According to HSE06 hybrid DFT, a Cu substitutional on Si in 3C-silicon carbide (energetically preferred configuration in each charge state) (remark: the spin is unsure; it may have changed its form; not checked against measurements) has a Fermi level above EV at which the stable charge state changes between 0 and -1, for the lowest-energy defect orientation at +1% strain under uniaxial stress along [110] of 1.276 eV.

At the optB88-vdW//rev-vdW-DF2 level, the reaction HCOOH* → CHOH* + O* on Mo(110) (remark: the same calculation in rev-vdW-DF2 missed its lab check) shows an Ea from the adsorbed reactant of 0.36 eV and a transition-state energy referenced to the vapour-phase reactant of -1.36 eV.